According to r2SCAN+SOC, C2S (C2) has a valence-band spin splitting of 2 meV and a conduction band spin-splitting energy of 0.00 meV.
According to r2SCAN, CoAsP (P2_1) has an average atomic basin volume of cobalt from Bader analysis of 10.4 Å3, an average atomic basin volume of arsenic from Bader analysis of 16.6 Å3 and an average atomic basin volume of phosphorus from Bader analysis of 15.4 Å3.
At the r2SCAN level, ScHfSnC (P63mc) shows an ωp of 3.81 eV, a Fermi velocity vF (rms) of 6.30 ×10⁵ m/s, a ρ·λ of 22.2 ×10⁻¹⁶ Ω m², an ωp,min of 1.19 eV, a maximum Drude plasma frequency of 4.59 eV and a ρλ product along the best axis of 15.4 ×10⁻¹⁶ Ω m².
At the r2SCAN level, TcCeBaN4 (P2_1/m) shows a mean atoms-in-molecules (AIM) charge on Ba of 1.52 e, a mean atoms-in-molecules (AIM) charge on Ce of 1.95 e, a mean atoms-in-molecules (AIM) charge on Tc of 1.87 e and a mean atoms-in-molecules (AIM) charge on N of -1.34 e.
At the r2SCAN+rVV10 level, HgK3Cs3Cl8 (R-3m) shows an occupation n_3p per Cl atom of 5.8 and a mean energy of the filled chlorine 3p states measured from the valence band edge of -0.95 eV.
According to r2SCAN+rVV10, Ga2AuNiTe4 (I-4) has an ωp of 1.27 eV, a Fermi velocity vF (rms) of 2.76 ×10⁵ m/s, a ρ·λ of 99.1 ×10⁻¹⁶ Ω m², an ωp,min of 1.19 eV, a maximum Drude plasma frequency of 1.31 eV and a ρλ product along the best axis of 96.6 ×10⁻¹⁶ Ω m².
At the r2SCAN level, Zn5Ta (Cmmm) shows an unscreened free-carrier plasma energy ħω_p of 4.93 eV, a minimum unscreened plasma energy over polarizations of 4.34 eV, a lowest plasmon frequency of 14.83 eV, a percentage of solar radiation absorbed by an opaque slab of 46 %, a daylight transmittance of a 10 nm film of 23 % and a spectral width of the indefinite-permittivity range of 0.00 eV.
At the r2SCAN+rVV10 shifted to the HSE06 gap level, Rb4La3CeS8 (R-3m) shows an absorption threshold for vertical transitions at α = 1 μm⁻¹ of 5.29 eV, a calculated excess of the optical onset over the energy gap of 2.22 eV, an absorption threshold for vertical transitions at α = 10 μm⁻¹ of 5.37 eV, a direct optical absorption coefficient α at λ = 589 nm of 0.00 per μm and an ideal solar cell efficiency for a 0.5 μm thick absorber with direct absorption only of 1.2 %.